r2SCAN gives fluorite-type CuAl2 a DOS near E_F (about ±0.2 eV) of 0.270 states/eV per atom and a mean Fermi velocity ⟨v_F⟩ of 11.90 10⁵ m/s. AM05 gives Nb2Ta2CN3 [P-6m2] (+0.8% biaxial strain in the (0001) plane) (remark: doubtful) a DOS near E_F (about ±0.2 eV) of 0.387 states/eV per atom. LDA gives MoReSe4 [P-6m2] a DOS near E_F (about ±0.2 eV) of 0.610 states/eV per atom. r2SCAN+rVV10 predicts that AlNb2C [P63/mmc] (on the lattice of Zr2AlC) has a DOS near E_F (about ±0.2 eV) of 0.475 states/eV per atom. RPBE predicts that RuPt5Ge2Si [Pm] (+1% biaxial strain in the (100) plane) has a DOS near E_F (about ±0.2 eV) of 0.523 states/eV per atom. r2SCAN predicts that NbZr [Cmmm] has a DOS near E_F (about ±0.2 eV) of 1.678 states/eV per atom, a mean Fermi velocity ⟨v_F⟩ of 4.212 10⁵ m/s, a G_Hill of 26.06 GPa, a VRH-averaged elastic modulus E of 73.09 GPa, a VRH Poisson's ratio of 0.402 and an aggregate compressional wave velocity V_P of 4.588 km/s. r2SCAN predicts that NiAg [P3m1] has a DOS near E_F (about ±0.2 eV) of 0.730 states/eV per atom, a mean Fermi velocity ⟨v_F⟩ of 3.903 10⁵ m/s, a near-E_F spin polarization of -58.61 % and a maximum spin magnetic moment on a single atom of 0.685 μ_B. PBE gives B2 PdMg a DOS near E_F (about ±0.2 eV) of 0.428 states/eV per atom, a ħω_p (directional average) of 7.560 eV and a ⟨ρλ⟩ (orientational average) of 8.140 10⁻¹⁶ Ω m². PBE+rVV10L predicts that Ti2ZrTaSi4 [Pmmm] has a DOS near E_F (about ±0.2 eV) of 0.567 states/eV per atom. r2SCAN gives CoAg2Cu [Pmm2] (at 6 GPa) a DOS near E_F (about ±0.2 eV) of 0.367 states/eV per atom, a mean Fermi velocity ⟨v_F⟩ of 5.978 10⁵ m/s, a near-E_F spin polarization of -31.21 % and a maximum spin magnetic moment on a single atom of 1.985 μ_B. PBEsol predicts that δ2-molybdenum mononitride has a DOS near E_F (about ±0.2 eV) of 0.459 states/eV per atom and a mean Fermi velocity ⟨v_F⟩ of 7.036 10⁵ m/s. optB88-vdW predicts that RuSrN2 [P4/nmm] has a DOS near E_F (about ±0.2 eV) of 0.612 states/eV per atom.